DFT results

the reaction N2O* → NO* + N* on Ru(0001) was studied in r2SCAN+rVV10//rev-vdW-DF2 (remark: not checked against measurements), where its energy change of the surface reaction, each species adsorbed on its own equals -2.24 eV.

Within DD-r2SCAN, the (Al$_{Si}$ + V$_{O}$) complex in alpha-quartz silica (space group P3$_{2}$21, trigonal) (charge-state-specific ground-state geometry) (remark: not checked against measurements) is found to have a ΔV$_{rel}$ (q = -1, E$_{F}$ = E$_{V}$) of 4.5 Å3, a trace of the relaxation volume tensor for q = -1, E$_{F}$ at the CBM of -16.1 Å3, a formation energy shift per percent of tensile biaxial (001) strain, q = -1, at E$_{F}$ = E$_{V}$ of -29 meV/%, a minimum ∂E$_{form}$/∂ε over orientations, uniaxial tension along [100] with lateral relaxation, charge state -1, Fermi level at E$_{v}$ of -26 meV/% and a max ∂E$_{form}$/∂ε for [100] uniaxial stress, tension positive, maximum taken over orientations, charge state q = -1, ε$_{F}$ = VBM of -3 meV/%.

the isolated neutral Be–Ca diatomic system (lowest electronic state found, head-on collision, vs. center-of-mass energy) was studied in scalar-relativistic MP2 (remark: not checked against measurements), where its distance of closest approach at 30 eV equals 0.991 angstrom, its distance of closest approach at 100 eV equals 0.705 angstrom, its distance of closest approach at 300 eV equals 0.4608 angstrom, its distance of closest approach at 1000 eV equals 0.2796 angstrom and its distance of closest approach at 3000 eV equals 0.1559 angstrom.

polar orthorhombic Hf$_{0.5}$Zr$_{0.5}$O$_{2}$ with Ge substituting for 6.25% of the cations (ε = -3% (biaxial), (001) film, Hf$_{15}$Zr$_{15}$Ge$_{2}$O$_{64}$ SQS supercell, uniform P reversal, spacer and polar layers trading places) was studied in r2SCAN+rVV10 (remark: not checked against measurements), where its ferroelectric switching energy barrier equals 63.2 meV per formula unit, its ΔE between final and initial polarization states, E$_{final}$ − E$_{initial}$, with dopants kept on their original sites equals 2.0 meV per formula unit and its c-axis spontaneous polarization, half the polarization change on switching equals 57.0 μC/cm².